Calculated properties

zinc-blende SiC, substitutional vanadium on the silicon site, in its lowest form at each charge | DD-r2SCAN (remark: not checked against measurements) | relaxation volume (charge +1, Fermi level at the valence band top): 1.9 Å³ | relaxation volume (charge +1, Fermi level at the conduction band bottom): 1.6 Å³ | slope of the formation energy with tensile biaxial strain in the (001) plane (charge +1, Fermi level at the valence band top): -37 meV/% | slope of the formation energy with tensile strain under uniaxial stress along [110] (charge +1, Fermi level at the valence band top): -19 meV/%
Ta4N5 in I4/m, No. 87, O bound to the Ta vacancy, O next to 3 Ta and 1 N, host N displaced off the lattice sites | r2SCAN meta-GGA (remark: rough, from a coarse k-mesh) | relaxation volume: 3.5 Å³
CdTe, cadmium divacancy, in its lowest form at each charge | DD-r2SCAN (remark: not checked against measurements) | relaxation volume (charge -2, Fermi level at the valence band top): -37.3 Å³ | relaxation volume (charge -2, Fermi level at the conduction band bottom): -64.2 Å³ | slope of the formation energy with tensile biaxial strain in the (001) plane (charge -2, Fermi level at the valence band top, minimum over orientations): 39 meV/% | slope of the formation energy with tensile biaxial strain in the (001) plane (charge -2, Fermi level at the valence band top, maximum over orientations): 115 meV/% | slope of the formation energy with tensile strain under uniaxial stress along [110] (charge -2, Fermi level at the valence band top, minimum over orientations): 17 meV/% | slope of the formation energy with tensile strain under uniaxial stress along [110] (charge -2, Fermi level at the valence band top, maximum over orientations): 80 meV/%
ZrN in Fm-3m, No. 225, helium interstitial, most stable site, He next to 4 N and 4 Zr | r2SCAN meta-GGA (remark: rough, from a coarse k-mesh) | relaxation volume: 5.1 Å³
GaAs, argon interstitial, in the lowest form on its migration path | r2SCAN meta-GGA (remark: this method missed its lab check) | relaxation volume (charge 0): 28.8 Å³
Si2N2O in Cmc21, Al on Si's site next to P on Si's site, in its lowest form at each charge | HSEsol (remark: not checked against measurements) | relaxation volume (charge +1, Fermi level at the valence band top): -1.0 Å³ | relaxation volume (charge +1, Fermi level at the conduction band bottom): 8.4 Å³
monoclinic HfO2 in P21/c, C on O's site next to Sn on Hf's site, in its lowest form at each charge | HSE06 hybrid DFT (remark: not checked against measurements) | relaxation volume (charge +4, Fermi level at the valence band top): 13.4 Å³ | relaxation volume (charge +4, Fermi level at the conduction band bottom): 13.7 Å³ | slope of the formation energy with tensile biaxial strain in the (001) plane (charge +4, Fermi level at the valence band top): -87 meV/% | slope of the formation energy with tensile strain under uniaxial stress along [100] (charge +4, Fermi level at the valence band top): 77 meV/%
fluorite CaF2, complex formed by substitutional lanthanum on the calcium site and a fluorine interstitial, in its lowest form at each charge | DD-r2SCAN (remark: not checked against measurements) | relaxation volume (charge 0): 14.0 Å³ | slope of the formation energy with tensile biaxial strain in the (001) plane (charge 0, minimum over orientations): -130 meV/% | slope of the formation energy with tensile biaxial strain in the (001) plane (charge 0, maximum over orientations): -113 meV/% | slope of the formation energy with tensile strain under uniaxial stress along [110] (charge 0, minimum over orientations): -36 meV/% | slope of the formation energy with tensile strain under uniaxial stress along [110] (charge 0, maximum over orientations): -31 meV/%